DFT results

Task: estimate the TASK result for trigonal RbAlSe2O8 in No. 164 (at 12 GPa) (remark: doubtful).
Answer: mh* (harmonic average over directions) 4.143 mₑ

Task: estimate the vdW-DF-cx result for rhombohedral RbYIn2I6 (rubidium yttrium indium iodide) in No. 146.
Answer: mh* (harmonic average over directions) 0.894 mₑ

Q: What does PBEsol give for orthorhombic ordered GaSb0.5PAs0.5 in No. 25?
A: The calculated band-gap energy is 0.0 eV.

Q: What does PET-MAD-S 1.6 (machine-learned potential) give for tetragonal BaZrN2 (barium zirconium nitride) in No. 122?
A: The V/N is 19 Å^3/atom.

Q: What does SevenNet-0 (machine-learned potential) give for monoclinic La3Y3P2As4 in No. 5 (+3% uniaxial strain along [010], other dimensions held)?
A: The energy difference ΔE with respect to the unstrained lattice is 8.145 meV/atom and the applied uniaxial stress (σ > 0 for tension) is 3.218 GPa.

Q: What does r2SCAN-L give for monoclinic PbHgS2 (lead mercury sulfide) in No. 12?
A: The density of states N(E) averaged over approximately EF ± 0.2 eV is 0.042 states/eV per atom.

Task: estimate the PET-OMat-S (machine-learned potential) result for tetragonal intermetallic HfPtCuIn in No. 129.
Answer: energy relative to the ordered F-43m structure 39.74 meV/atom

Task: estimate the HSE06+D3(BJ) result for rhombohedral BiSb3S3 in No. 166 (+2% biaxial strain in the (0001) plane).
Answer: density of states N(E) averaged over approximately EF ± 0.4 eV 0.078 states/eV per atom

Task: estimate the HSE06 result for monoclinic intermetallic Au4Ag2Cd3 in No. 12 (-2.4% biaxial strain in the (010) plane).
Answer: density of states N(E) averaged over approximately EF ± 0.2 eV 0.273 states/eV per atom

Task: estimate the DD-r2SCANH result for rhombohedral InAlO3 (indium aluminum oxide) in No. 161 (-1% biaxial strain in the (0001) plane).
Answer: calculated band-gap energy 5.5 eV

Q: What does SevenNet-0 (machine-learned potential) give for orthorhombic Sc4S (scandium sulfide) in No. 64?
A: The heat of formation is -0.8 eV atom⁻¹.

Task: estimate the r2SCAN result for orthorhombic ZrMoSi (zirconium molybdenum silicide) in No. 62 (+2% biaxial strain in the (100) plane, other dimensions held).
Answer: avg. NN distance rNN 2.634 Å, shortest Zr–neighbor distance in the first coordination shell 2.778 Å and longest Zr–X distance (X = first-shell neighbor) 3.146 Å

Q: What does MACE-MPA-0 (machine-learned potential) give for trigonal intermetallic Zn3PrBi2 in No. 164?
A: The V/N is 24 Å^3/atom.

Task: estimate the GAM result for trigonal In2AlN2P in No. 156.
Answer: V/N 18 Å^3/atom

Task: estimate the PBEsol result for tetragonal BaLaMn2S5 (barium lanthanum manganese sulfide) in No. 123 (+0.75% biaxial strain in the (001) plane).
Answer: lattice parameter along the a axis 4.713 Å, lattice parameter c 8.769 Å, crystallographic density Dx 4.657 g/cm^3, avg. NN distance rNN 2.523 Å, shortest S–neighbor distance in the first coordination shell 2.305 Å and longest S–X distance (X = first-shell neighbor) 2.376 Å

Q: What does rev-vdW-DF2 give for trigonal Hf4SnS4Se6 in No. 156 (+3% uniaxial strain along [1-100], other dimensions held)?
A: The energy difference ΔE with respect to the unstrained lattice is 7.854 meV/atom and the applied uniaxial stress (σ > 0 for tension) is 3.498 GPa.

Task: estimate the PBEsol result for Ti2NbN3 in Immm.
Answer: calculated band-gap energy 0.0 eV

Q: What does r2SCAN give for orthorhombic AgC2N3 in No. 62 (remark: doubtful)?
A: The conduction-band effective mass is 0.71 mₑ.

Task: estimate the PBEsol result for Fe3Sn2Ge in P6/mmm (spins 120° order).
Answer: avg. NN distance rNN 2.556 Å

Q: What does TM give for C11b Cr2Al in I4/mmm (+1.5% uniaxial strain along [001], other dimensions held)?
A: The density of states N(E) averaged over approximately EF ± 0.2 eV is 0.832 states/eV per atom, the average Fermi velocity is 2.837 10⁵ m/s, the energy difference ΔE with respect to the unstrained lattice is 2.561 meV/atom and the applied uniaxial stress (σ > 0 for tension) is 4.458 GPa.

Task: estimate the HSE06 result for orthorhombic intermetallic MgZrSc5Sn in No. 38.
Answer: heat of formation -0.2 eV atom⁻¹

Task: estimate the PBEsol result for triclinic MnGe2O5 in No. 2 (on the lattice of HgGe2O5).
Answer: calculated band-gap energy 0.5 eV

Task: estimate the SevenNet-l3i5 (machine-learned potential) result for orthorhombic LiAlZr2O6 (lithium aluminum zirconium oxide) in No. 25 (remark: without LO-TO splitting).
Answer: highest phonon wavenumber at q = 0 (without LO–TO splitting) 784 1/cm

Task: estimate the r2SCAN result for rhombohedral Pb3CdSnTe5 (lead cadmium tin telluride) in No. 160 (+1.6% biaxial strain in the (0001) plane, other dimensions held).
Answer: calculated Eg^dir 0.894 eV